First-principles data

HSE06 on r2SCAN geometries run on Hf interstitial in a-Si3N4, defect charge +4, E_F at mid-gap, mean over cells (lowest-energy site in each) (remark: not checked against measurements; a learned potential made the glass; the guest binds to a flaw of the glass in some cells) finished: insertion energy relative to an isolated Hf atom = -4.35 eV
r2SCAN run on TiSi2 (titanium disilicide) in Cmcm, substitutional Nb impurity at the Ti site (Nb_Ti) (remark: not checked against measurements) finished: heat of solution of niobium (references: bulk Nb and bulk Ti) = 0.39 eV
PBEsol on r2SCAN geometries run on HfC (hafnium carbide) in Fm-3m, substitutional Si impurity at the Hf site (Si_Hf), rich limits from the elemental reference phases or the onset of spontaneous vacancy formation, neglecting secondary compound phases (remark: not checked against measurements) finished: dissolution energy of Si from bulk Si (Hf-rich) = 4.61 eV, dissolution energy of Si from bulk Si (C-rich) = 3.39 eV
r2SCAN run on Mo interstitial in a-SrTiO3, defect charge +2, E_F at mid-gap, mean over cells (lowest-energy site in each) (remark: not checked against measurements; a learned potential made the glass; charge or spin leaves the guest in some cells) finished: E_sol (ref. bulk Mo) = 0.55 eV, insertion energy relative to an isolated Mo atom = -5.06 eV
r2SCAN+rVV10 on r2SCAN geometries run on Ir interstitial in a-TiO2, defect charge +1, E_F at mid-gap, mean over cells (lowest-energy site in each) (remark: not checked against measurements; a learned potential made the glass) finished: E_sol (ref. bulk Ir) = 1.27 eV, insertion energy relative to an isolated Ir atom = -6.31 eV
optB86b-vdW on r2SCAN geometries run on ZrC in Fm-3m, Si on Zr's site, rich limits set by the pure elements or spontaneous vacancies, ignoring other compounds (remark: not checked against measurements) finished: dissolution energy of Si from bulk Si (Zr-rich) = 4.79 eV, dissolution energy of Si from bulk Si (C-rich) = 3.60 eV
r2SCAN run on AlSc in Pm-3m, substitutional Na impurity at the Al site (Na_Al) (remark: not checked against measurements) finished: heat of solution of sodium (references: bulk Na and bulk Al) = 1.82 eV
RPBE on r2SCAN geometries run on Sn interstitial in a-W2N, largest interstitial voids as initial sites, relaxed, arithmetic mean over sites (remark: not checked against measurements; a learned potential made the glass; an estimate, as the glass settled further at some sites; the glass settled further at some sites) finished: E_sol (ref. bulk Sn) = 1.24 eV
PBEsol on r2SCAN geometries run on Ga interstitial in a-Ru70Ta30, largest interstitial voids as initial sites, relaxed, arithmetic mean over sites (remark: not checked against measurements; a learned potential made the glass) finished: E_sol (ref. bulk Ga) = -0.54 eV
RPBE on r2SCAN geometries run on MoSi2 (molybdenum disilicide) in I4/mmm, substitutional Ga impurity at the Si site (Ga_Si), rich limits from the elemental reference phases or the onset of spontaneous vacancy formation, neglecting secondary compound phases (remark: not checked against measurements; may not be converged with the cell's size) finished: dissolution energy of Ga from bulk Ga (Mo-rich) = -0.15 eV, dissolution energy of Ga from bulk Ga (Si-rich) = 0.55 eV
RPBE on r2SCAN geometries run on Al interstitial in a-Ru50Ti50, largest interstitial voids as initial sites, relaxed, arithmetic mean over sites (remark: not checked against measurements; a learned potential made the glass) finished: E_sol (ref. bulk Al) = -0.59 eV, transition-state solution energy for the easiest hop, relative to bulk aluminum = 0.66 eV
PBEsol on rescaled r2SCAN geometries run on Ni2Si (dinickel silicide) in Pnma, P bound to the Si vacancy, P coordinated by 9 Ni, vacancy formation energy included, P from PH3 releasing H2, removed Si referenced to elemental Si (remark: not checked against measurements) finished: solution energy without ZPE correction = 0.35 eV, ZPE-corrected solution energy (ZPE from r2SCAN) = 0.17 eV
optB86b-vdW on r2SCAN geometries run on WN (tungsten mononitride) in Pm-3m, substitutional Sc impurity at the W site (Sc_W) (remark: not checked against measurements) finished: heat of solution of scandium (references: bulk Sc and bulk W) = -0.74 eV
PBEsol on r2SCAN geometries run on ZrSi2 in Cmcm, Y on Zr's site (remark: not checked against measurements) finished: heat of solution of yttrium (references: bulk Y and bulk Zr) = 0.51 eV
r2SCAN run on NiSi2 (nickel disilicide) in Fm-3m, Nb in an interstitial position (Nb_i) (remark: not checked against measurements) finished: dissolution energy of Nb, referenced to bulk Nb = 0.25 eV
PBEsol on r2SCAN geometries run on an extra Pb atom in hydrogenated amorphous silicon nitride (SiN:H) with 20% H, charge +2, Fermi level at mid-gap, mean over cells' lowest sites (remark: not checked against measurements; the glass is a bond-switching model; the guest binds to a flaw of the glass in some cells) finished: E_sol (ref. bulk Pb) = 2.18 eV, insertion energy relative to an isolated Pb atom = -1.16 eV
r2SCAN+rVV10 on r2SCAN geometries run on Rh interstitial in a-Hf2Si2O5N2, defect charge +2, E_F at mid-gap, mean over cells (lowest-energy site in each) (remark: not checked against measurements; a learned potential made the glass) finished: E_sol (ref. bulk Rh) = 2.74 eV, insertion energy relative to an isolated Rh atom = -3.05 eV
r2SCAN run on NiSi (nickel monosilicide) in Pnma, substitutional Ca impurity at the Si site (Ca_Si), rich limits from the elemental reference phases or the onset of spontaneous vacancy formation, neglecting secondary compound phases (remark: not checked against measurements) finished: dissolution energy of Ca from bulk Ca (Ni-rich) = 0.73 eV, dissolution energy of Ca from bulk Ca (Si-rich) = 1.67 eV
r2SCAN run on Rh interstitial in a-ZrSiO4, defect charge -1, E_F at mid-gap, mean over cells (lowest-energy site in each) (remark: not checked against measurements; a learned potential made the glass) finished: E_sol (ref. bulk Rh) = 3.50 eV, insertion energy relative to an isolated Rh atom = -1.90 eV
PBEsol on r2SCAN geometries run on an extra Zr atom in amorphous Ti47N33O20, relaxed from the largest voids, mean over sites (remark: not checked against measurements; a learned potential made the glass) finished: E_sol (ref. bulk Zr) = -1.55 eV
PBEsol on r2SCAN geometries run on MoP (molybdenum phosphide) in P-6m2, Cd in an interstitial position (Cd_i) (remark: not checked against measurements; it pushes an atom of P off its site) finished: dissolution energy of Cd, referenced to bulk Cd = 7.86 eV
r2SCAN on r2SCAN+rVV10 geometries run on As2Se3 glass, one HF molecule, at the minimum-energy site of one simulation cell, centre 2.92 Å from the closest atom of the guest-free glass, closest contact H···Se = 2.23 Å (remark: not checked against measurements; a learned potential made the glass) finished: E_sol (vs. free gas, < 0 if bound) = -0.39 eV
optB86b-vdW on r2SCAN geometries run on V2AlC (vanadium aluminum carbide) in P6_3/mmc, substitutional Ti impurity at the vanadium site (Ti_V) (remark: not checked against measurements) finished: heat of solution of titanium (references: bulk Ti and bulk V) = -0.39 eV
PBEsol on r2SCAN geometries run on Ta4N5 in I4/m, Na on Ta's site, rich limits set by the pure elements or spontaneous vacancies, ignoring other compounds (remark: not checked against measurements) finished: dissolution energy of Na from bulk Na (Ta-rich) = 2.40 eV, dissolution energy of Na from bulk Na (N-rich) = -0.44 eV
optB86b-vdW on r2SCAN geometries run on Ta2N in P-31m, interstitial Mg (remark: not checked against measurements) finished: dissolution energy of Mg, referenced to bulk Mg = 7.85 eV
PBEsol on r2SCAN geometries run on WC (tungsten carbide) in P-6m2, substitutional Sn impurity at the C site (Sn_C), rich limits from the elemental reference phases or the onset of spontaneous vacancy formation, neglecting secondary compound phases (remark: not checked against measurements) finished: dissolution energy of Sn from bulk Sn (W-rich) = 9.18 eV, dissolution energy of Sn from bulk Sn (C-rich) = 9.67 eV
HSE06 on r2SCAN geometries run on single Be impurity atom in fluorosilicate glass (FSG) (SiOF) with 7% F, charge state 0, ground-state site in each structural model, averaged over models (remark: not checked against measurements; the glass is a bond-switching model) finished: insertion energy relative to an isolated Be atom = -2.98 eV
r2SCAN run on NbSi2 in P6222, Co on Si's site, rich limits set by the pure elements or spontaneous vacancies, ignoring other compounds (remark: not checked against measurements) finished: dissolution energy of Co from bulk Co (Nb-rich) = 0.64 eV, dissolution energy of Co from bulk Co (Si-rich) = 1.44 eV
PBEsol on r2SCAN geometries run on Ti (titanium) in P6_3/mmc, Sb at a substitutional site (Sb_Ti) (remark: not checked against measurements) finished: dissolution energy of Sb, referenced to bulk Sb = -1.34 eV
r2SCAN run on TaSi2 (tantalum disilicide) in P6_222, substitutional Os impurity at the Si site (Os_Si) (remark: not checked against measurements) finished: heat of solution of osmium (references: bulk Os and bulk Si) = 1.99 eV
PBE0-D3(BJ) on r2SCAN+rVV10 geometries run on TiSi2O6 glass, one CO2 molecule, at the minimum-energy site of one simulation cell, centre 3.13 Å from the closest atom of the guest-free glass, closest contact O···Ti = 2.54 Å (remark: not checked against measurements; a learned potential made the glass; for the intact gas, which may also react with the glass) finished: E_sol (vs. free gas, < 0 if bound) = -0.52 eV
PBEsol on rescaled r2SCAN geometries run on RhAl in Pm-3m, P trapped at a vacancy of Al, P next to 8 Rh and 6 Al, including the vacancy's formation, P taken from P2 gas, removed Al referred to the pure element (remark: not checked against measurements) finished: solution energy without ZPE correction = 1.14 eV, ZPE-corrected solution energy (ZPE from r2SCAN) = 1.16 eV